Simulation summary

Al<sub>2</sub>GaAs<sub>2</sub>Sb (space group Cm)
functional: PBEsol
remark: doubtful
total (electronic + ionic) dielectric constant: 13.9

ordered Mg<sub>0.5</sub>Zn<sub>0.5</sub>Sr (space group P4/mmm)
functional: vdW-DF2
formation energy: -0.24 eV atom⁻¹

W2Re (space group Cmmm)
functional: r2SCAN
a: 4.442 Å
b-axis lattice constant: 13.34 Å
c: 3.144 Å
theoretical density: 19.75 g cm⁻³
mean nearest-neighbour distance: 2.717 Å

SnGaNaS<sub>4</sub> (space group I-4)
functional: PBEsol
formation energy: -0.71 eV atom⁻¹

C<sub>2</sub>INO (space group P-1), in the C<sub>2</sub>BrNO lattice
functional: HSE06+D3
remark: without LO-TO splitting
highest-frequency Γ mode without LO–TO splitting: 2370 cm⁻¹

Ba2Al3NiGe4 (space group C222)
functional: PBEsol
density of electronic states g(E) within roughly 0.4 eV on either side of the Fermi level: 0.449 states/eV per atom
highest zone-center phonon frequency of the computed cell: 301.8 cm⁻¹

TlLaNa<sub>2</sub>I<sub>6</sub> (space group R3)
functional: vdW-DF
formation energy: -1.62 eV atom⁻¹

Zr3TiO8 (space group P-43m)
functional: HSE06
remark: without LO-TO splitting
highest-frequency Γ mode without LO–TO splitting: 759 cm⁻¹

PtRhMo (space group I4mm)
functional: PET-OMAD-S (machine-learned potential)
remark: without LO-TO splitting
highest-frequency Γ mode without LO–TO splitting: 253 cm⁻¹

PtNb<sub>2</sub> (space group I4/mcm)
functional: HSE12
average volume per atom: 17.5 Å3/atom

HfSi<sub>5</sub>C<sub>6</sub> (space group R3)
functional: HSE06
calculated band-gap energy: 2.22 eV

AgPd<sub>2</sub>W (space group P4/mmm), (001) plane strained biaxially by +1.5%, remaining dimensions unchanged
functional: HSE06
calculated band-gap energy: 0.00 eV

Ti<sub>3</sub>Y (space group Cmcm), in the ScTi<sub>3</sub> lattice
functional: HSE06
density of electronic states g(E) within roughly 0.2 eV on either side of the Fermi level: 0.597 states/eV per atom

CuRuHf<sub>2</sub> (space group P4/mmm)
functional: PET-OMat-S (machine-learned potential)
remark: without LO-TO splitting
highest-frequency Γ mode without LO–TO splitting: 174 cm⁻¹

BVO4 (space group I41/amd)
functional: PBEsol
remark: without LO-TO splitting
highest-frequency Γ mode without LO–TO splitting: 1017 cm⁻¹

Al<sub>3</sub>ZnTi<sub>3</sub>Si<sub>2</sub> (space group P-62m)
functional: r2SCAN
average volume per atom: 15.0 Å3/atom